Simulation summary

cubic NbCoRhGa [F4̄3m, #216]; r²SCAN; ε2^inter(3 eV): 26; ε2^inter(5 eV): 11
monoclinic Co₂RhSe₆ [C2/m, #12]; r²SCAN; ε2^inter(0.5 eV): 21; ε2^inter(0.75 eV): 16; ε2^inter(1 eV): 22; ε2^inter(1.25 eV): 15; ε2^inter(1.5 eV): 17; ε2^inter(2 eV): 25